Relaxed structures from a DFT study of the reaction N-H* + SiMe2(OMe)2 → N-SiMe2(OMe)* + MeOH (first ligand exchange) on β-Si3N4(0001) with 6.0 NH2 and 6.0 NH per nm²

They can include metastable forms, forms that only their symmetry keeps from distorting, and reference structures, such as a clean host or a free molecule. Many lattices were held, and may come from another functional. Learned potentials proposed many of the starting structures, and made any amorphous part.

A slab (4 C, 57 H, 69 N, 2 O and 46 Si atoms), relaxed in r2SCAN+rVV10 with the first 60 atoms held:
178
Lattice="13.1581 0 0 -6.5791 11.3953 0 0 0 27.5" pbc="T T F"
H 10.907 0.976 6
H 6.859 1.361 6
H 1.971 1.461 6
H 4.328 4.775 6
H 0.28 5.159 6
H 8.55 5.26 6
H -2.251 8.573 6
H 6.859 8.958 6
H 1.971 9.058 6
H 4.546 1.866 6.36
H -0.657 2.727 6.36
H 9.268 3.005 6.359
H -2.033 5.664 6.36
H 5.922 6.525 6.36
H 2.69 6.803 6.359
H 4.546 9.463 6.36
H -0.657 10.323 6.36
H -3.89 10.602 6.359
N 8.772 0 7.197
Si 10.487 0.212 7.197
Si 7.731 1.378 7.197
Si 1.52 2.207 7.197
N -0.203 2.392 7.197
N 4.609 2.426 7.197
N 8.752 2.779 7.197
N 2.193 3.798 7.197
Si 3.908 4.011 7.197
Si 1.152 5.177 7.197
Si 8.099 6.006 7.197
N -1.97 6.225 7.197
N 6.376 6.19 7.197
N 2.173 6.577 7.197
N -4.386 7.597 7.197
Si -2.672 7.809 7.197
Si 7.731 8.975 7.197
Si 1.52 9.804 7.197
N -0.203 9.989 7.197
N 4.609 10.023 7.197
N -4.406 10.375 7.197
N 4.386 0 8.649
N 10.985 1.02 8.649
N 1.97 1.372 8.649
N 6.782 1.406 8.649
Si 5.059 1.591 8.649
Si -1.152 2.42 8.649
Si 9.251 3.586 8.649
N -2.193 3.798 8.649
N 4.406 4.818 8.649
N 0.203 5.205 8.649
N 8.549 5.171 8.649
Si -1.52 5.39 8.649
Si 5.427 6.218 8.649
Si 2.672 7.384 8.649
N 4.386 7.597 8.649
N -2.173 8.617 8.649
N 1.97 8.969 8.649
N 6.782 9.003 8.649
Si 5.059 9.188 8.649
Si -1.152 10.017 8.649
Si -3.908 11.183 8.649
N 8.772 0 10.128
Si 10.494 0.2 10.102
Si 7.739 1.39 10.101
Si 1.505 2.208 10.102
N -0.219 2.392 10.094
N 4.616 2.413 10.094
N 8.76 2.793 10.094
N 2.192 3.798 10.133
Si 3.913 3.998 10.101
Si 1.158 5.189 10.102
Si 8.085 6.006 10.102
N -1.963 6.211 10.095
N 6.36 6.19 10.095
N 2.181 6.59 10.094
N -4.386 7.597 10.134
Si -2.665 7.797 10.101
Si 7.737 8.988 10.102
Si 1.506 9.806 10.1
N -0.219 9.988 10.094
N 4.618 10.01 10.094
N -4.399 10.39 10.095
N 4.387 0.001 11.647
N 10.991 1.001 11.556
N 1.953 1.376 11.556
N 6.795 1.422 11.553
Si 5.077 1.588 11.556
Si -1.164 2.406 11.555
Si 9.244 3.599 11.558
N 10.963 3.797 11.648
N 4.411 4.803 11.555
N 0.214 5.221 11.556
N 8.53 5.174 11.557
Si -1.506 5.383 11.555
Si 5.415 6.208 11.555
Si 2.667 7.401 11.554
N 4.386 7.597 11.646
N -2.168 8.6 11.556
N 1.952 8.972 11.553
N 6.794 9.018 11.557
Si 5.073 9.185 11.557
Si -1.162 10.006 11.555
Si -3.91 11.199 11.556
N -0.154 2.428 12.933
N 4.56 2.455 12.934
N 8.749 2.727 12.942
N -2.022 6.247 12.937
N 6.42 6.222 12.938
N 2.176 6.525 12.938
N -0.159 10.016 12.938
N 4.557 10.047 12.937
N -4.401 10.321 12.938
Si 10.474 0.228 13.023
Si 7.719 1.362 13.021
Si 1.539 2.212 13.016
Si 3.898 4.027 13.017
Si 1.145 5.164 13.017
Si 8.113 6.008 13.017
Si -2.685 7.821 13.014
Si 7.723 8.962 13.019
Si 1.538 9.807 13.014
N 8.769 0.001 13.171
N 2.194 3.802 13.184
N 8.77 7.597 13.186
H 4.154 1.821 13.623
H 9.515 2.663 13.615
H -0.495 3.104 13.616
H -2.445 5.613 13.617
H 2.935 6.478 13.619
H 6.082 6.905 13.617
H 4.136 9.416 13.621
H -3.644 10.277 13.621
H -0.488 10.72 13.602
N 10.926 1.131 14.417
N 6.717 1.279 14.417
N 2.094 1.376 14.426
N 4.341 4.928 14.425
N 0.143 5.098 14.425
N 8.668 5.171 14.429
N -2.228 8.718 14.425
N 6.719 8.897 14.427
N 2.091 8.984 14.431
H 1.77 0.425 14.546
H 11.909 1.343 14.524
H 8.352 4.215 14.539
H -0.528 5.845 14.549
H -1.239 8.914 14.518
H 6.05 9.647 14.546
H 6.058 2.023 14.594
H 5.323 5.134 14.551
H 1.78 8.028 14.552
H 10.51 0.839 15.295
H 7.152 0.912 15.256
H 1.993 1.909 15.281
H 3.917 4.595 15.281
H 0.644 4.9 15.282
H 8.556 5.7 15.285
H -2.617 8.348 15.283
H 7.222 8.71 15.285
H 1.938 9.538 15.266
H -0.898 10.551 16.266
H 9.814 2.885 16.394
H 8.175 2.364 16.827
H 3.825 9.575 16.768
O 1.02 10.999 16.804
H 0.023 9.175 16.915
C -0.168 10.25 17.021
C 9.223 2.361 17.148
O 9.732 1.035 17.263
C 3.414 9.699 17.775
Si 2.29 11.166 17.846
H 2.882 8.777 18.029
H -0.586 10.442 18.016
H 9.31 2.888 18.105
H 4.25 9.806 18.472
C 8.22 0.113 19.555
H 7.554 0.982 19.559
H 1.08 10.661 19.959
H 9.043 0.319 20.246

A slab (3 C, 53 H, 69 N, 1 O and 46 Si atoms), relaxed in r2SCAN+rVV10 with the first 60 atoms held:
172
Lattice="13.1581 0 0 -6.5791 11.3953 0 0 0 27.5" pbc="T T F"
H 10.907 0.976 6
H 6.859 1.361 6
H 1.971 1.461 6
H 4.328 4.775 6
H 0.28 5.159 6
H 8.55 5.26 6
H -2.251 8.573 6
H 6.859 8.958 6
H 1.971 9.058 6
H 4.546 1.866 6.36
H -0.657 2.727 6.36
H 9.269 3.005 6.359
H -2.033 5.664 6.36
H 5.922 6.525 6.36
H 2.689 6.803 6.359
H 4.546 9.463 6.36
H -0.657 10.323 6.36
H -3.89 10.602 6.359
N 8.772 0 7.197
Si 10.487 0.212 7.197
Si 7.731 1.379 7.197
Si 1.52 2.207 7.197
N -0.203 2.392 7.197
N 4.609 2.426 7.197
N 8.752 2.779 7.197
N 2.193 3.798 7.197
Si 3.908 4.011 7.197
Si 1.152 5.177 7.197
Si 8.099 6.006 7.197
N -1.97 6.225 7.197
N 6.376 6.191 7.197
N 2.173 6.577 7.197
N -4.386 7.597 7.197
Si -2.672 7.809 7.197
Si 7.731 8.975 7.197
Si 1.52 9.804 7.197
N -0.203 9.989 7.197
N 4.609 10.023 7.197
N -4.406 10.375 7.197
N 4.386 0 8.649
N 10.985 1.02 8.649
N 1.97 1.372 8.649
N 6.783 1.406 8.649
Si 5.059 1.591 8.649
Si -1.152 2.42 8.649
Si 9.251 3.586 8.649
N -2.193 3.799 8.649
N 4.406 4.818 8.649
N 0.203 5.205 8.649
N 8.549 5.171 8.649
Si -1.52 5.389 8.649
Si 5.427 6.218 8.649
Si 2.672 7.384 8.649
N 4.386 7.597 8.649
N -2.173 8.617 8.649
N 1.97 8.969 8.649
N 6.782 9.003 8.649
Si 5.059 9.188 8.649
Si -1.152 10.017 8.649
Si -3.908 11.183 8.649
Si 10.492 0.2 10.1
Si 7.739 1.389 10.101
Si 1.505 2.208 10.102
N -0.219 2.394 10.095
N 4.616 2.413 10.094
N 8.761 2.791 10.094
N 2.192 3.799 10.133
Si 3.914 3.998 10.101
Si 1.158 5.189 10.101
Si 8.086 6.007 10.101
N -1.961 6.211 10.094
N 6.361 6.19 10.094
N 2.183 6.589 10.093
N -4.385 7.597 10.131
Si -2.664 7.797 10.101
Si 7.739 8.987 10.101
Si 1.505 9.802 10.103
N -0.22 9.988 10.093
N 4.617 10.009 10.094
N -4.4 10.39 10.094
N 2.193 11.392 10.125
N 4.384 0.003 11.643
N 10.993 1.001 11.552
N 1.95 1.377 11.556
N 6.794 1.423 11.551
Si 5.078 1.587 11.555
Si -1.163 2.407 11.557
Si 9.245 3.6 11.557
N -2.193 3.797 11.648
N 4.412 4.8 11.556
N 0.216 5.223 11.558
N 8.531 5.175 11.556
Si -1.506 5.384 11.556
Si 5.418 6.205 11.555
Si 2.67 7.399 11.551
N 4.388 7.596 11.647
N -2.168 8.601 11.555
N 1.943 8.965 11.562
N 6.796 9.017 11.555
Si 5.076 9.184 11.554
Si -1.166 10.009 11.553
Si -3.912 11.2 11.555
N -0.159 2.416 12.94
N 4.575 2.45 12.942
N 8.746 2.731 12.94
N -2.021 6.249 12.937
N 6.421 6.221 12.939
N 2.2 6.509 12.941
N -0.165 10.029 12.934
N 4.561 10.05 12.935
N -4.402 10.322 12.938
Si 10.472 0.23 13.014
Si 7.721 1.364 13.017
Si 1.535 2.206 13.02
Si 3.902 4.016 13.015
Si 1.147 5.155 13.017
Si 8.116 6.007 13.018
Si -2.682 7.824 13.016
Si 7.726 8.961 13.016
Si 1.528 9.823 13.019
N 8.77 0.003 13.138
N 2.196 3.795 13.181
N -4.387 7.597 13.182
H 4.17 1.816 13.632
H 9.502 2.675 13.625
H -0.508 3.079 13.633
H -2.447 5.616 13.616
H 2.998 6.386 13.571
H 6.086 6.907 13.616
H 4.163 9.416 13.626
H -3.641 10.273 13.618
H -0.502 10.717 13.611
H 1.897 7.935 14.204
N 10.883 1.113 14.437
N 6.752 1.256 14.439
N 2.101 1.375 14.427
N 4.335 4.931 14.421
N 0.147 5.105 14.425
N 8.678 5.177 14.426
N -2.232 8.724 14.422
N 2.005 8.935 14.416
N 6.719 8.9 14.424
H 5.318 5.141 14.542
H -0.532 5.847 14.534
H -1.247 8.931 14.526
H 6.071 9.668 14.547
H 1.793 0.421 14.555
H 11.86 1.302 14.613
H 8.375 4.221 14.555
H 6.113 2.004 14.663
H 7.26 0.908 15.244
H 10.409 0.737 15.253
H 2.024 1.908 15.283
H 3.927 4.578 15.278
H 0.646 4.928 15.287
H 8.609 5.71 15.283
H -2.626 8.37 15.284
H 7.224 8.705 15.279
Si 2.079 9.24 16.09
O 2.253 10.885 16.281
H 4.478 8.71 16.373
H 3.48 7.285 16.621
H 0.269 7.676 16.708
H -0.322 9.339 16.71
C 3.547 8.359 16.828
C 0.527 8.704 16.985
H 9.025 1.146 17.46
C 8.895 0.066 17.574
H 3.62 8.483 17.914
H 0.633 8.733 18.074
H 1.396 11.281 18.143
H 3.165 11.071 18.15

A slab (3 C, 53 H, 69 N, 1 O and 46 Si atoms), relaxed in r2SCAN+rVV10 with the first 60 atoms held:
172
Lattice="13.1581 0 0 -6.5791 11.3953 0 0 0 27.5" pbc="T T F"
H 10.907 0.976 6
H 6.859 1.361 6
H 1.971 1.461 6
H 4.328 4.775 6
H 0.28 5.159 6
H 8.55 5.26 6
H -2.251 8.573 6
H 6.859 8.958 6
H 1.971 9.058 6
H 4.546 1.866 6.36
H -0.657 2.727 6.36
H 9.269 3.005 6.359
H -2.033 5.664 6.36
H 5.922 6.525 6.36
H 2.689 6.803 6.359
H 4.546 9.463 6.36
H -0.657 10.323 6.36
H -3.89 10.602 6.359
N 8.772 0 7.197
Si 10.487 0.212 7.197
Si 7.731 1.379 7.197
Si 1.52 2.207 7.197
N -0.203 2.392 7.197
N 4.609 2.426 7.197
N 8.752 2.779 7.197
N 2.193 3.798 7.197
Si 3.908 4.011 7.197
Si 1.152 5.177 7.197
Si 8.099 6.006 7.197
N -1.97 6.225 7.197
N 6.376 6.191 7.197
N 2.173 6.577 7.197
N -4.386 7.597 7.197
Si -2.672 7.809 7.197
Si 7.731 8.975 7.197
Si 1.52 9.804 7.197
N -0.203 9.989 7.197
N 4.609 10.023 7.197
N -4.406 10.375 7.197
N 4.386 0 8.649
N 10.985 1.02 8.649
N 1.97 1.372 8.649
N 6.783 1.406 8.649
Si 5.059 1.591 8.649
Si -1.152 2.42 8.649
Si 9.251 3.586 8.649
N -2.193 3.799 8.649
N 4.406 4.818 8.649
N 0.203 5.205 8.649
N 8.549 5.171 8.649
Si -1.52 5.389 8.649
Si 5.427 6.218 8.649
Si 2.672 7.384 8.649
N 4.386 7.597 8.649
N -2.173 8.617 8.649
N 1.97 8.969 8.649
N 6.782 9.003 8.649
Si 5.059 9.188 8.649
Si -1.152 10.017 8.649
Si -3.908 11.183 8.649
N 8.772 -0.001 10.133
Si 10.493 0.201 10.101
Si 7.737 1.391 10.107
Si 1.505 2.208 10.1
N -0.219 2.393 10.093
N 4.619 2.411 10.097
N 8.76 2.792 10.093
N 2.194 3.799 10.132
Si 3.916 3.996 10.101
Si 1.159 5.189 10.1
Si 8.086 6.007 10.101
N -1.961 6.213 10.094
N 6.361 6.189 10.093
N 2.183 6.589 10.093
N -4.388 7.598 10.129
Si -2.667 7.798 10.101
Si 7.737 8.988 10.101
Si 1.507 9.804 10.102
N -0.218 9.988 10.094
N 4.616 10.009 10.094
N -4.401 10.39 10.093
Si 2.673 7.399 11.549
Si -1.168 10.006 11.549
N 4.383 0 11.647
N 10.992 1.001 11.554
N 1.951 1.376 11.554
N 6.799 1.421 11.563
Si 5.083 1.584 11.559
Si -1.166 2.409 11.554
Si 9.245 3.602 11.554
N -2.193 3.801 11.646
N 4.415 4.798 11.556
N 0.217 5.226 11.556
N 8.534 5.178 11.553
Si -1.505 5.388 11.556
Si 5.42 6.205 11.555
N 4.39 7.596 11.647
N -2.176 8.603 11.554
N 1.955 8.971 11.557
N 6.793 9.019 11.555
Si 5.073 9.185 11.556
Si -3.914 11.199 11.554
N -0.153 2.432 12.931
N 4.558 2.444 12.942
N 8.747 2.731 12.931
N 6.424 6.218 12.937
N -2.012 6.257 12.939
N 2.202 6.509 12.939
N -0.158 10.005 12.921
N 4.552 10.05 12.936
N -4.408 10.324 12.937
Si 10.472 0.235 13.021
Si 7.723 1.371 13.046
Si 1.537 2.211 13.013
Si 3.902 4.018 13.015
Si 1.147 5.157 13.015
Si 8.119 6.005 13.018
Si -2.68 7.828 13.021
Si 7.723 8.959 13.015
Si 1.535 9.814 13.016
N 8.769 0 13.185
N 2.197 3.798 13.181
N -4.387 7.598 13.178
H 4.108 1.813 13.607
H 9.484 2.713 13.636
H -0.495 3.111 13.612
H -2.433 5.623 13.621
H 2.999 6.387 13.57
H 6.085 6.898 13.619
H 4.164 9.418 13.634
H -3.645 10.272 13.613
H -0.583 10.503 13.695
H 1.906 7.917 14.198
N 10.938 1.149 14.402
N 2.097 1.375 14.422
N 4.338 4.934 14.419
N 0.146 5.095 14.42
N 8.679 5.175 14.425
N -2.271 8.725 14.44
N 2.001 8.916 14.417
N 6.717 8.895 14.422
H 1.78 0.421 14.539
N 6.846 1.422 14.519
H 11.919 1.366 14.509
H 5.322 5.129 14.549
H 6.014 1.994 14.559
H 8.352 4.229 14.579
H -0.525 5.841 14.552
H 6.068 9.66 14.556
H -1.308 8.887 14.706
H 6.758 0.58 15.071
H -2.815 8.45 15.249
H 10.509 0.879 15.275
H 1.999 1.904 15.279
H 3.913 4.6 15.274
H 0.639 4.878 15.276
H 8.637 5.721 15.276
H 7.212 8.677 15.277
Si 1.65 9.269 16.044
O 0.088 9.866 16.076
H 9.024 0.174 16.423
H 1.061 6.941 16.614
H 3.781 10.409 16.617
C 2.72 10.585 16.815
H 2.765 7.269 16.955
C 1.754 7.685 17.02
H -1.558 10.634 17.006
C -0.531 10.354 17.254
H -0.012 11.239 17.643
H 2.586 10.615 17.902
H -0.559 9.59 18.041
H 1.521 7.826 18.079

A slab (3 C, 53 H, 69 N, 1 O and 46 Si atoms), relaxed in r2SCAN+rVV10 with the first 60 atoms held:
172
Lattice="13.1581 0 0 -6.5791 11.3953 0 0 0 27.5" pbc="T T F"
H 10.907 0.976 6
H 6.859 1.361 6
H 1.971 1.461 6
H 4.328 4.775 6
H 0.28 5.159 6
H 8.55 5.26 6
H -2.251 8.573 6
H 6.859 8.958 6
H 1.971 9.058 6
H 4.546 1.866 6.36
H -0.657 2.727 6.36
H 9.269 3.005 6.359
H -2.033 5.664 6.36
H 5.922 6.525 6.36
H 2.689 6.803 6.359
H 4.546 9.463 6.36
H -0.657 10.323 6.36
H -3.89 10.602 6.359
N 8.772 0 7.197
Si 10.487 0.212 7.197
Si 7.731 1.379 7.197
Si 1.52 2.207 7.197
N -0.203 2.392 7.197
N 4.609 2.426 7.197
N 8.752 2.779 7.197
N 2.193 3.798 7.197
Si 3.908 4.011 7.197
Si 1.152 5.177 7.197
Si 8.099 6.006 7.197
N -1.97 6.225 7.197
N 6.376 6.191 7.197
N 2.173 6.577 7.197
N -4.386 7.597 7.197
Si -2.672 7.809 7.197
Si 7.731 8.975 7.197
Si 1.52 9.804 7.197
N -0.203 9.989 7.197
N 4.609 10.023 7.197
N -4.406 10.375 7.197
N 4.386 0 8.649
N 10.985 1.02 8.649
N 1.97 1.372 8.649
N 6.783 1.406 8.649
Si 5.059 1.591 8.649
Si -1.152 2.42 8.649
Si 9.251 3.586 8.649
N -2.193 3.799 8.649
N 4.406 4.818 8.649
N 0.203 5.205 8.649
N 8.549 5.171 8.649
Si -1.52 5.389 8.649
Si 5.427 6.218 8.649
Si 2.672 7.384 8.649
N 4.386 7.597 8.649
N -2.173 8.617 8.649
N 1.97 8.969 8.649
N 6.782 9.003 8.649
Si 5.059 9.188 8.649
Si -1.152 10.017 8.649
Si -3.908 11.183 8.649
Si 10.491 0.2 10.1
Si 7.739 1.389 10.1
Si 1.505 2.208 10.102
N -0.219 2.392 10.095
N 4.615 2.414 10.094
N 8.762 2.791 10.093
N 2.192 3.799 10.133
Si 3.913 3.998 10.1
Si 1.159 5.189 10.101
Si 8.086 6.007 10.101
N -1.961 6.211 10.095
N 6.361 6.19 10.094
N 2.182 6.59 10.095
N -4.385 7.597 10.131
Si -2.664 7.797 10.101
Si 7.739 8.988 10.1
Si 1.505 9.803 10.104
N -0.219 9.988 10.093
N 4.618 10.009 10.095
N -4.399 10.39 10.094
N 2.193 11.392 10.124
N 6.794 1.424 11.549
N 4.385 0.003 11.643
N 10.991 1.001 11.554
N 1.95 1.376 11.556
Si 5.078 1.589 11.555
Si -1.164 2.406 11.558
Si 9.244 3.6 11.556
N 10.965 3.796 11.649
N 4.409 4.802 11.555
N 0.215 5.22 11.557
N 8.534 5.175 11.554
Si -1.506 5.383 11.556
Si 5.418 6.206 11.555
Si 2.668 7.4 11.554
N -2.167 8.6 11.555
N 1.944 8.968 11.564
N 6.796 9.016 11.555
Si 5.077 9.185 11.555
Si -1.165 10.008 11.553
Si -3.911 11.2 11.555
N 4.387 7.597 11.651
N -0.16 2.41 12.942
N 4.57 2.454 12.938
N 8.741 2.733 12.938
N -2.014 6.249 12.938
N 6.424 6.219 12.937
N 2.19 6.513 12.943
N -0.165 10.026 12.934
N 4.563 10.053 12.936
N -4.401 10.322 12.937
Si 10.468 0.231 13.015
Si 7.715 1.366 13.019
Si 1.535 2.205 13.02
Si 3.898 4.019 13.014
Si 1.143 5.155 13.017
Si 8.12 6.006 13.017
Si -2.677 7.823 13.018
Si 7.73 8.958 13.014
Si 1.528 9.823 13.021
N 8.768 0.005 13.143
N 2.193 3.795 13.181
N -4.382 7.595 13.18
H 4.169 1.819 13.629
H 9.493 2.686 13.627
H -0.509 3.075 13.633
H -2.434 5.617 13.621
H 2.983 6.4 13.581
H 6.091 6.907 13.613
H 4.17 9.415 13.627
H -3.64 10.272 13.616
H -0.503 10.715 13.609
H 1.846 7.948 14.25
N 10.876 1.116 14.439
N 6.738 1.261 14.426
N 2.103 1.375 14.427
N 4.334 4.939 14.418
N 0.145 5.094 14.426
N 8.678 5.176 14.426
N -2.233 8.725 14.424
N 1.996 8.947 14.431
N 6.721 8.888 14.415
H 5.318 5.142 14.536
H -1.251 8.943 14.539
H 6.064 9.647 14.538
H 1.795 0.421 14.556
H 11.848 1.303 14.638
H 8.364 4.224 14.561
H -0.519 5.845 14.562
H 6.087 1.996 14.658
H 7.185 0.829 15.226
H 10.358 0.818 15.257
H 2.031 1.909 15.283
H 3.922 4.595 15.277
H 0.641 4.876 15.28
H 8.614 5.714 15.28
H -2.645 8.392 15.286
H 7.209 8.68 15.277
Si 2.185 9.302 16.087
H 4.277 8.011 16.346
H 4.612 9.74 16.298
O 1.864 10.922 16.292
C 3.922 8.987 16.694
H -0.045 8.526 16.827
H 1.142 7.223 16.915
C 0.988 8.291 17.102
H 8.375 1.219 17.433
C 8.646 0.165 17.541
H 3.998 9.002 17.787
H 9.696 0.109 17.857
H 1.103 8.454 18.178
H 1.442 11.12 18.328

A slab (3 C, 53 H, 69 N, 1 O and 46 Si atoms), relaxed in r2SCAN+rVV10 with the first 60 atoms held:
172
Lattice="13.1581 0 0 -6.5791 11.3953 0 0 0 27.5" pbc="T T F"
H 10.907 0.976 6
H 6.859 1.361 6
H 1.971 1.461 6
H 4.328 4.775 6
H 0.28 5.159 6
H 8.55 5.26 6
H -2.251 8.573 6
H 6.859 8.958 6
H 1.971 9.058 6
H 4.546 1.866 6.36
H -0.657 2.727 6.36
H 9.268 3.005 6.359
H -2.033 5.664 6.36
H 5.922 6.525 6.36
H 2.69 6.803 6.359
H 4.546 9.463 6.36
H -0.657 10.323 6.36
H -3.89 10.602 6.359
N 8.772 0 7.197
Si 10.487 0.212 7.197
Si 7.731 1.378 7.197
Si 1.52 2.207 7.197
N -0.203 2.392 7.197
N 4.609 2.426 7.197
N 8.752 2.779 7.197
N 2.193 3.798 7.197
Si 3.908 4.011 7.197
Si 1.152 5.177 7.197
Si 8.099 6.006 7.197
N -1.97 6.225 7.197
N 6.376 6.19 7.197
N 2.173 6.577 7.197
N -4.386 7.597 7.197
Si -2.672 7.809 7.197
Si 7.731 8.975 7.197
Si 1.52 9.804 7.197
N -0.203 9.989 7.197
N 4.609 10.023 7.197
N -4.406 10.375 7.197
N 4.386 0 8.649
N 10.985 1.02 8.649
N 1.97 1.372 8.649
N 6.782 1.406 8.649
Si 5.059 1.591 8.649
Si -1.152 2.42 8.649
Si 9.251 3.586 8.649
N -2.193 3.798 8.649
N 4.406 4.818 8.649
N 0.203 5.205 8.649
N 8.549 5.171 8.649
Si -1.52 5.39 8.649
Si 5.427 6.218 8.649
Si 2.672 7.384 8.649
N 4.386 7.597 8.649
N -2.173 8.617 8.649
N 1.97 8.969 8.649
N 6.782 9.003 8.649
Si 5.059 9.188 8.649
Si -1.152 10.017 8.649
Si -3.908 11.183 8.649
Si 10.492 0.2 10.101
Si 7.739 1.388 10.102
Si 1.505 2.208 10.102
N -0.219 2.39 10.095
N 4.618 2.414 10.095
N 8.76 2.79 10.092
N 2.193 3.799 10.132
Si 3.914 3.998 10.101
Si 1.159 5.189 10.101
Si 8.085 6.007 10.101
N -1.962 6.211 10.094
N 6.36 6.192 10.094
N 2.182 6.591 10.094
N -4.386 7.597 10.131
Si -2.664 7.797 10.101
Si 7.738 8.987 10.101
Si 1.505 9.802 10.106
N -0.219 9.988 10.092
N 4.617 10.009 10.096
N -4.399 10.389 10.094
N 2.193 11.392 10.133
N 4.384 0.004 11.641
N 10.991 0.999 11.555
N 1.951 1.375 11.555
N 6.797 1.42 11.555
Si 5.079 1.588 11.556
Si -1.163 2.405 11.557
Si 9.245 3.6 11.553
N 10.965 3.795 11.646
N 4.412 4.802 11.556
N 0.215 5.218 11.555
N 8.532 5.175 11.554
Si -1.506 5.382 11.554
Si 5.417 6.207 11.556
Si 2.669 7.401 11.554
N -2.166 8.6 11.555
N 1.943 8.969 11.566
N 6.796 9.018 11.557
Si 5.077 9.187 11.558
Si -1.166 10.01 11.551
Si -3.912 11.199 11.554
N 4.387 7.6 11.652
N -0.155 2.418 12.937
N 4.574 2.452 12.94
N 8.749 2.728 12.933
N -2.018 6.246 12.935
N 6.423 6.22 12.937
N 2.195 6.502 12.934
N -0.166 10.041 12.929
N 4.564 10.056 12.943
N -4.398 10.32 12.937
Si 10.471 0.234 13.022
Si 7.721 1.366 13.022
Si 1.539 2.203 13.019
Si 3.902 4.019 13.016
Si 1.145 5.149 13.014
Si 8.118 6.005 13.017
Si -2.679 7.82 13.015
Si 7.73 8.959 13.017
Si 1.524 9.815 13.032
N 8.771 0 13.184
N 2.197 3.792 13.18
N -4.383 7.595 13.18
H 4.168 1.819 13.63
H 9.51 2.682 13.613
H -0.497 3.093 13.623
H -2.443 5.613 13.615
H 2.98 6.403 13.582
H 6.088 6.904 13.617
H 4.186 9.417 13.639
H -3.638 10.274 13.617
H -0.506 10.727 13.604
H 1.784 7.906 14.209
N 10.893 1.159 14.413
N 6.745 1.288 14.439
N 2.102 1.372 14.426
N 4.336 4.932 14.423
N 0.144 5.093 14.42
N 8.678 5.173 14.424
N -2.222 8.716 14.421
N 1.945 8.896 14.423
N 6.73 8.891 14.426
H 5.319 5.136 14.549
H -0.53 5.839 14.532
H -1.233 8.905 14.528
H 1.794 0.417 14.553
H 11.862 1.372 14.6
H 6.103 2.042 14.633
H 8.369 4.22 14.558
H 6.084 9.655 14.572
H 7.238 0.966 15.264
H 10.364 0.969 15.253
H 2.024 1.904 15.283
H 3.921 4.584 15.279
H 0.646 4.922 15.282
H 8.618 5.707 15.281
H -2.627 8.373 15.283
H 7.231 8.673 15.277
H -0.68 10.538 15.969
H 4.309 10.455 16.013
Si 2.164 9.189 16.095
H 4.564 8.731 16.272
C 3.925 9.579 16.542
O 1.295 10.492 16.642
H 2.297 6.806 16.673
H 0.616 7.336 16.741
C -0.101 10.433 16.893
C 1.642 7.629 16.984
H -0.384 9.495 17.386
H 4.028 9.759 17.616
H -0.365 11.261 17.557
H 1.725 7.729 18.07
